According to DD-PBE0 on HSE06 geometries, a Cu atom occupying a Zn lattice site paired with a Na atom occupying a Zn lattice site in zinc oxide (ZnO) (charge -1, spin 1/2, about Cs symmetry, nucleus: Zn with 4 O at 1.92 to 1.98 Å, 3.2 Å from the atom with the most spin, mean of 2 alike) (remark: the isotropic part lacks core polarization) has an isotropic part of the zinc-67 hyperfine coupling of -2.43 MHz and an axial component (A∥ − A<sub>iso</sub>)/2 of the ⁶⁷Zn hyperfine tensor of -0.33 MHz. According to HSE06, a Li atom occupying a Zn lattice site paired with a Zn antisite on the Ga site in monoclinic IGZO (InGaZnO<sub>4</sub>) in #10 (Ga and Zn ordered in rows, charge +1, spin 3/2, about C1 symmetry, nucleus: Zn with 4 O at 1.94 to 1.98 Å, 6.26 Å from the atom with the most spin) (remark: the isotropic part lacks core polarization) has an isotropic part of the zinc-67 hyperfine coupling of -8.73 MHz and an axial component (A∥ − A<sub>iso</sub>)/2 of the ⁶⁷Zn hyperfine tensor of 1.04 MHz.